Simulation summary

We ran r2SCAN on F on C's site in C [Fd-3m] (remark: this charge state isn't settled) and found that its Q_Bader(F), q = +2 is -0.56 e, its Q_Bader(F), q = +1 is -0.56 e and its Q_Bader(F), q = -2 is -0.69 e.
We ran r2SCAN on substitutional F on the O site (F_O) in ordered Hf0.5Zr0.5O2 [P-1] (an ordered alloy, on the 2i site with 1 Hf + 2 Zr + 1 O neighbours at a mean 2.20 Å) and found that its Q_Bader(F), q = +1 is -0.80 e.
We ran r²SCAN+rVV10 on the F interstitial (F_i) in gallium(III) antimonide and found that its Q_Bader(F), q = +1 is -0.79 e and its Q_Bader(F), q = -1 is -0.85 e.
We ran HSE06 on F_i in an amorphous-SiO2 stack bounded by Mo(110) electrodes, with 1.8 more O atoms per nm² (2.8 Å inside the electrode from interface 1, 8.9×10¹³ per cm²) (remark: one site in one model) and found that its Bader partial charge of F is -0.85 e.
We ran r²SCAN+rVV10 on the F interstitial (F_i) in 2H-molybdenum(IV) selenide and found that its Q_Bader(F), q = -1 is -0.74 e.
When the F interstitial (F_i) in magnesia is calculated with r2SCAN (remark: the guest may have taken a host atom's site; this charge state isn't settled), the Q_Bader(F), q = +2 is -0.95 e.
When substitutional F on the As site (F_As) in indium(III) arsenide is calculated with r²SCAN+rVV10, the Q_Bader(F), q = +2 is -0.80 e and the Q_Bader(F), q = 0 is -0.84 e.
We ran r2SCAN on the F interstitial (F_i) in silicon carbodiimide nitride [Aea2] and found that its Q_Bader(F), q = -1 is -0.89 e.
We ran r2SCAN on F on C's site in B4C [Cm] (on the 2a site with 4 B neighbours at a mean 1.56 Å) and found that its Q_Bader(F), q = +3 is -0.86 e, its Q_Bader(F), q = +1 is -0.90 e and its Q_Bader(F), q = -1 is -0.88 e.
When substitutional F on the S site (F_S) in 2H-molybdenum(IV) sulfide [P63/mmc] is calculated with r²SCAN+rVV10, the Q_Bader(F), q = +1 is -0.70 e, the Q_Bader(F), q = 0 is -0.72 e and the Q_Bader(F), q = -1 is -0.73 e.
We ran r2SCAN on the F interstitial (F_i) in hafnon (hafnium orthosilicate) and found that its Q_Bader(F), q = +1 is -0.89 e and its Q_Bader(F), q = -1 is -0.92 e.